First-principles data

| formula | space group | case | functional | remark | result |
|---|---|---|---|---|---|
| L21 Co2MnSi | - | substitutional Zn impurity at the Co site (ZnCo), 1 in 16 | vdW-DF2 | - | mean density of states in a window of roughly ±0.4 eV centred on EF 0.407 states/eV per atom; electron spin polarization in an energy window around EF 46.58 %; total spin magnetic moment of the cell 39 Bohr magnetons; maximum spin magnetic moment on a single atom 2.920 Bohr magnetons |
| tetragonal Sr2Pt3AgAl4 intermetallic | P-4m2, no. 115 | - | r2SCAN+SOC | - | mean density of states in a window of roughly ±0.4 eV centred on EF 0.502 states/eV per atom |
| tetragonal VTi2CN2 | I4mm, no. 107 | substitutional B impurity at the C site (B_C), 1 in 5 | HSE06 | - | mean density of states in a window of roughly ±0.4 eV centred on EF 0.348 states/eV per atom |
| trigonal Mg3Y3Rh2Zn intermetallic | P31m, no. 157 | neutral interstitial O atom (O_i), 27-atom cell | r²SCAN | - | mean density of states in a window of roughly ±0.4 eV centred on EF 0.574 states/eV per atom |
| tetragonal ordered RhNiAs0.5P0.5 | P4mm, no. 99 | - | MN12-SX | - | mean density of states in a window of roughly ±0.4 eV centred on EF 0.103 states/eV per atom |
| orthorhombic AgGaTe2 (silver gallium telluride) | Pmn2_1, no. 31 | - | PBEsol | - | mean density of states in a window of roughly ±0.4 eV centred on EF 0.139 states/eV per atom |
| cubic rubidium actinium osmium oxide Rb2AcOsO6 | Fm-3m, no. 225 | - | SCAN+rVV10 | - | mean density of states in a window of roughly ±0.4 eV centred on EF 0.496 states/eV per atom |
| SrPd4In | F-43m | neutral Pd-on-Sr antisite, 24-atom cell | r²SCAN | doubtful | mean density of states in a window of roughly ±0.4 eV centred on EF 0.634 states/eV per atom |